Simulation summary

Cl–Hf pair (neutral atoms, isolated), head-on approach along the lowest potential curve found, at the stated c.m. energy by scalar-relativistic LDA (remark: not checked against measurements) -> distance of closest approach (at 300 eV) 0.815 Å, distance of closest approach (at 1000 eV) 0.582 Å, distance of closest approach (at 3000 eV) 0.4133 Å
Mn–Re pair (neutral atoms, isolated), head-on approach along the lowest potential curve found, at the stated c.m. energy by scalar-relativistic Hartree-Fock (remark: not checked against measurements; lacks spin-orbit coupling, which matters here) -> distance of closest approach (at 3 eV) 2.141 Å, distance of closest approach (at 10 eV) 1.696 Å, distance of closest approach (at 30 eV) 1.343 Å, distance of closest approach (at 100 eV) 1.063 Å
an isolated pair of neutral Zr atoms, lowest electronic state found, head-on collision, by centre-of-mass energy by scalar-relativistic CCSD(T) (remark: not checked against measurements) -> distance of closest approach (at 1000 eV) 0.652 Å
an isolated pair of neutral P and Ru atoms, lowest electronic state found, head-on collision, by centre-of-mass energy by scalar-relativistic r2SCAN (remark: not checked against measurements) -> distance of closest approach (at 1 eV) 1.611 Å, distance of closest approach (at 3 eV) 1.549 Å, distance of closest approach (at 10 eV) 1.416 Å, distance of closest approach (at 30 eV) 1.233 Å, distance of closest approach (at 100 eV) 0.999 Å, distance of closest approach (at 300 eV) 0.774 Å
an isolated pair of neutral Tc and Hg atoms, lowest electronic state found, head-on collision, by centre-of-mass energy by scalar-relativistic r2SCAN (remark: not checked against measurements) -> distance of closest approach (at 300 eV) 0.980 Å, distance of closest approach (at 1000 eV) 0.741 Å, distance of closest approach (at 3000 eV) 0.542 Å
an isolated pair of neutral Be and Os atoms, lowest electronic state found, head-on collision, by centre-of-mass energy by scalar-relativistic PBE0 (remark: not checked against measurements; lacks spin-orbit coupling, which matters here) -> distance of closest approach (at 1 eV) 1.508 Å, distance of closest approach (at 3 eV) 1.422 Å, distance of closest approach (at 10 eV) 1.252 Å, distance of closest approach (at 30 eV) 1.031 Å, distance of closest approach (at 100 eV) 0.788 Å
Sc–Ag pair (neutral atoms, isolated), head-on approach along the lowest potential curve found, at the stated c.m. energy by scalar-relativistic LDA (remark: not checked against measurements) -> distance of closest approach (at 1000 eV) 0.594 Å, distance of closest approach (at 3000 eV) 0.4072 Å
Sc–Br pair (neutral atoms, isolated), head-on approach along the lowest potential curve found, at the stated c.m. energy by scalar-relativistic LDA (remark: not checked against measurements) -> distance of closest approach (at 1 eV) 1.732 Å, distance of closest approach (at 3 eV) 1.673 Å, distance of closest approach (at 10 eV) 1.533 Å, distance of closest approach (at 30 eV) 1.326 Å, distance of closest approach (at 100 eV) 1.042 Å, distance of closest approach (at 300 eV) 0.789 Å
an isolated pair of neutral He and Tl atoms, lowest electronic state found, head-on collision, by centre-of-mass energy by scalar-relativistic ωB97M-V (remark: not checked against measurements) -> distance of closest approach (at 300 eV) 0.4907 Å, distance of closest approach (at 1000 eV) 0.3107 Å, distance of closest approach (at 3000 eV) 0.1884 Å
Mg–Cs pair (neutral atoms, isolated), head-on approach along the lowest potential curve found, at the stated c.m. energy by scalar-relativistic PBE0 (remark: not checked against measurements) -> distance of closest approach (at 1000 eV) 0.540 Å, distance of closest approach (at 3000 eV) 0.3614 Å
Al–Pt pair (neutral atoms, isolated), head-on approach along the lowest potential curve found, at the stated c.m. energy by scalar-relativistic Hartree-Fock (remark: not checked against measurements; lacks spin-orbit coupling, which matters here) -> distance of closest approach (at 1 eV) 1.776 Å, distance of closest approach (at 3 eV) 1.681 Å, distance of closest approach (at 10 eV) 1.507 Å, distance of closest approach (at 30 eV) 1.295 Å, distance of closest approach (at 100 eV) 1.037 Å
isolated neutral Mo–Mo atom pair, head-on approach along the lowest potential curve found, at the stated c.m. energy by scalar-relativistic LDA (remark: not checked against measurements) -> distance of closest approach (at 1 eV) 1.545 Å, distance of closest approach (at 3 eV) 1.513 Å, distance of closest approach (at 10 eV) 1.431 Å, distance of closest approach (at 30 eV) 1.299 Å, distance of closest approach (at 100 eV) 1.100 Å, distance of closest approach (at 300 eV) 0.899 Å
Na–Ta pair (neutral atoms, isolated), head-on approach along the lowest potential curve found, at the stated c.m. energy by scalar-relativistic Hartree-Fock (remark: not checked against measurements; lacks spin-orbit coupling, which matters here) -> distance of closest approach (at 1 eV) 2.384 Å, distance of closest approach (at 3 eV) 2.016 Å, distance of closest approach (at 10 eV) 1.591 Å, distance of closest approach (at 30 eV) 1.293 Å, distance of closest approach (at 100 eV) 0.991 Å
P–Cd pair (neutral atoms, isolated), head-on approach along the lowest potential curve found, at the stated c.m. energy by scalar-relativistic MP2 (remark: not checked against measurements) -> distance of closest approach (at 3000 eV) 0.3749 Å
V–Cu pair (neutral atoms, isolated), head-on approach along the lowest potential curve found, at the stated c.m. energy by scalar-relativistic Hartree-Fock (remark: not checked against measurements) -> distance of closest approach (at 3 eV) 1.855 Å, distance of closest approach (at 10 eV) 1.515 Å, distance of closest approach (at 30 eV) 1.219 Å, distance of closest approach (at 100 eV) 0.942 Å, distance of closest approach (at 300 eV) 0.716 Å, distance of closest approach (at 1000 eV) 0.518 Å
Te–Re pair (neutral atoms, isolated), head-on approach along the lowest potential curve found, at the stated c.m. energy by scalar-relativistic LDA (remark: not checked against measurements) -> distance of closest approach (at 1000 eV) 0.750 Å, distance of closest approach (at 3000 eV) 0.553 Å